DFT results

[HSE06-D3//r2SCAN+rVV10] BuPO3H2 adsorbed on amorphous HfO2 with 6.7 OH per nm², coverage 0.42 per nm², reacted: split into C4H10PO3 (on Hf) and H (on O), 1 O-H bond opened (remark: not checked against measurements; one small patch, and a learned potential made the glass; other products may be lower): reactive adsorption energy from the gas (negative if exothermic) = -2.79 eV
[RPBE//r2SCAN+rVV10] amorphous SiO2 with a surface OH concentration of 4.1 per nm², reaction O-H* + Si2Cl6 → O-Si(SiCl3)Cl2* + HCl (first ligand exchange; SiCl3 = trichlorosilyl), 1.45 nm² cell (remark: not checked against measurements; one patch of a glass that a learned potential made): adsorption energy before reaction (negative if bound) = 0.47 eV, E_rxn (separated products vs. separated reactants) = 0.37 eV, energy of the separated products relative to the separated reactants, at the best site found = 0.09 eV, reaction energy excluding product desorption (separated reactants to adsorbed products) = 0.26 eV, desorption energy of the volatile product = 0.11 eV
[LAK on r2SCAN geometries] amorphous InGaZnO4 generated with a cooling rate of 3 K/ps, O atom (bonded to 3 In and 1 Zn; 3.69 Å from the defect) at interstitial H (charge -1; as a hydroxyl; nearest metals Ga at 2.4 Å, Zn at 2.6 Å, Ga at 2.6 Å, In at 2.7 Å and In at 2.9 Å) (remark: such values missed their lab check; a learned potential made the glass; metals trap two of the electrons, and in HSE06 such forms are almost never as stable as charge +1; includes a lasting rearrangement of the glass): NQCC C_Q for ¹⁷O = 1.72 MHz
[r2SCAN+rVV10] one Fe atom on freestanding graphene with a single C vacancy surrounded by 3 substitutional N atoms in place of its rim atoms (remark: not checked against measurements; leaving the opening costs more): permeation barrier across the sheet, referenced to the landing site = 1.61 eV